Computed values

Crystal, Space group, System, Functional, Remark, Magnetic moment [μB per atom]
ReWTe4, P-6m2, 1 + 1 superlattice, DFT-LDA, -, 0.0
Fe1 Mo1 Ta2, P4/mmm, -, r²SCAN, -, 0.2
TiCoNiAl2, Pm, 1 + 1 superlattice, optPBE-vdW, -, 0.1
Mg1 Mn1 O8 W2, P-1, superlattice period 2 + 2, mTASK, not the ground state, 0.4
Co4Fe2AlGa, Pmmn, 2 + 2 superlattice, r²SCAN, -, 1.3
CrHfN2, I41/amd, -, HSE, -, 0.7
MnFe3Co3Pt, Pmm2, 1 + 1 superlattice, r²SCAN, -, 2.2
Cs1 S2 Tb1, R-3m, -, HSE, -, 1.5